Simulation summary

| formula | symmetry | functional | formation energy [eV atom⁻¹] |
|---|---|---|---|
| tetragonal GaAl2BN4 | No. 82 | r²SCAN | -1.2 |